crystal & symmetry & system & theory & ionization potential (IP) [eV] \\
\hline
ordered Sc$_{0.6}$Ga$_{0.4}$N(010) & Immm & slab thickness = 8.9 Å & DFT (LDA) & 4.51 \\